Computed values

When MgMn2As2 (space group No. 164) is calculated with HSE06, the maximum atomic magnetic moment μ_max is 4.26 Bohr magnetons and the magnetisation μ_0M is 0.00 T. We ran r²SCAN on Cs2HfS3 (space group No. 12) and found that its magnetic moment per atom is 0.00 μ_B/atom. When CuNiO2 (space group No. 166) is calculated with r²SCAN, the maximum atomic magnetic moment μ_max is 1.08 Bohr magnetons, the magnetisation μ_0M is 0.28 T, the magnitude of the spin polarisation of the Fermi-level density of states is 100 % and the min(E_non-FM) − E_FM is 26 meV per magnetic atom. We ran r2SCAN+U on FeOsO4 (space group No. 18) and found that its decomposition energy (negative if stable) is -27 meV per atom.